Computed values

gas-phase reaction GeCl3(dmae) → GeCl3 + dmae, dmae: 2-dimethylaminoethoxo by ωB97M-V//PBE0-D3(BJ) (remark: not checked against measurements) -> bond dissociation enthalpy at 298 K 366.3 kJ/mol, Gibbs energy of reaction at 298 K and 1 bar 301 kJ/mol, Gibbs energy of reaction at 500 K and 1 bar 256 kJ/mol, Gibbs energy of reaction at 700 K and 1 bar 211 kJ/mol
the gas-phase reaction MoO2(Me-amd)2 → MoO(Me-amd)2 + O, Me-amd: N,N'-dimethylacetamidinato by ωB97M(2)//PBE0-D3(BJ) (remark: not checked against measurements) -> bond dissociation enthalpy at 298 K 505.7 kJ/mol
gas-phase reaction Co(CO)2(NO)(SMe2) → Co(CO)2(NO) + Me2S by PBE0-D3(BJ) (remark: this method missed its lab check) -> bond dissociation enthalpy at 298 K 112.8 kJ/mol, reaction entropy at 298 K and 1 bar 165 J/(mol K)
gas-phase reaction TiCl3 → TiCl2 + Cl by r2SCAN-D4//PBE0-D3(BJ) -> bond dissociation enthalpy at 298 K 455.6 kJ/mol
gas-phase reaction CuCl(thf) → CuCl + THF, thf: tetrahydrofuran by r2SCAN-D4//PBE0-D3(BJ) (remark: this method missed its lab check) -> bond dissociation enthalpy at 298 K 151.5 kJ/mol
gas-phase reaction Ge(SH)4 → Ge(SH)3 + SH by r2SCAN-D4//PBE0-D3(BJ) (remark: not checked against measurements) -> bond dissociation enthalpy at 298 K 285.1 kJ/mol
gas-phase reaction Pb(OtBu)4 → Pb(OtBu)3 + OtBu by PBE0-D3(BJ) (remark: not checked against measurements) -> bond dissociation enthalpy at 298 K 181.0 kJ/mol, reaction entropy at 298 K and 1 bar 210 J/(mol K)
gas-phase reaction MoCl5(NCMe) → MoCl5 + MeCN, NCMe: acetonitrile by ωB97M-V//PBE0-D3(BJ) (remark: this method missed its lab check) -> bond dissociation enthalpy at 298 K 58.2 kJ/mol, Gibbs energy of reaction at 298 K and 1 bar 14 kJ/mol, Gibbs energy of reaction at 500 K and 1 bar -18 kJ/mol, Gibbs energy of reaction at 700 K and 1 bar -50 kJ/mol
the gas-phase reaction LaBr → La + Br by r2SCAN-D4//PBE0-D3(BJ) (remark: not checked against measurements; a ground state's spin is unsure; spin-orbit coupling is treated only roughly) -> bond dissociation enthalpy at 298 K 444.5 kJ/mol
gas-phase reaction ScCl2(hmds) → ScCl2 + hmds, hmds: bis(trimethylsilyl)amido by ωB97M-V//PBE0-D3(BJ) (remark: not checked against measurements; unsure, as CCSD(T) disagrees) -> bond dissociation enthalpy at 298 K 483.6 kJ/mol, Gibbs energy of reaction at 298 K and 1 bar 420 kJ/mol, Gibbs energy of reaction at 500 K and 1 bar 375 kJ/mol, Gibbs energy of reaction at 700 K and 1 bar 331 kJ/mol
the gas-phase reaction MoCl5(NiPr2) → MoCl5 + NiPr2 by r2SCAN-D4//PBE0-D3(BJ) (remark: not checked against measurements; the program warned about an electronic state) -> bond dissociation enthalpy at 298 K 118.7 kJ/mol
gas-phase reaction Mg(acac)2(CO) → Mg(acac)2 + CO, acac: acetylacetonato by ωB97M(2)//PBE0-D3(BJ) (remark: not checked against measurements; a ligand is only loosely held) -> bond dissociation enthalpy at 298 K 8.5 kJ/mol